monoclinic ZrO2 (P21/c), Mg on Zr's site next to a vacancy of O, charge +1, spin 1/2, on the O site with 3 Zr at a mean 2.09 Å, about C1 symmetry, nucleus: Zr with 7 O at 2.09 to 2.34 Å, 3.9 Å from the atom with the most spin | DD-PBE0 on HSE06 geometries (remark: this charge is never the stable one; the sign means little, as η is near 1) | quadrupole coupling eQVzz/h of ⁹¹Zr: -32.6 MHz
HfZrO4 (Pc, #7), O self-interstitial adjacent to a W substitutional on Hf (O_{i}–W_{Hf}), polar orthorhombic phase, Hf and Zr in alternate (001) planes, charge -2, spin 1, about C1 symmetry, nucleus: Zr with 8 O at 2.06 to 2.87 Å, 3.51 Å from the atom with the most spin | r²SCAN on HSE06 geometries (remark: not checked against measurements) | quadrupole coupling eQVzz/h of ⁹¹Zr: -17.1 MHz